DFT results

WC gives the (001) facet of Au₃LaSr (space group Cmcm) (6.9 Å slab) a vacuum work function of 2.66 eV.